First-principles data

formula; space group; case; functional; remark; surface energy [J m-2]
hexagonal Sn2Al3CoLa3; P-62m; (10-10)-oriented surface, 12.8 Å film; vdW-DF-C09; doubtful: it includes the strain energy of another functional's geometry; 1.15
tetragonal Sn2Sc2Mg; P4/mbm; (100)-oriented surface, 3.7 Å film; DFT (LDA); doubtful: it includes the strain energy of another functional's geometry; 1.28
Mg2Sc3Pd4; P-3m1; (10-10) surface, 7.9 Å film; r2SCAN+SOC; -; 1.36
Ba5Mg; C2/m; (110) surface, 8.3 Å film; mBEEF; doubtful: it includes the strain energy of another functional's geometry; 0.37